First-principles data

Formula, Symmetry, Method, Result
Ni₆Ga₂B, "Fm3̄m, no. 225", DFT (r2SCAN), first-neighbor distance r(Ni–B) 1.89 Å; first-neighbor distance r(Ni–Ga) 2.58 Å
Cs₃SrPu₂Br₉, "P3̄m1, no. 164", hybrid DFT (HSE06), calculated minimum direct band gap 1.10 eV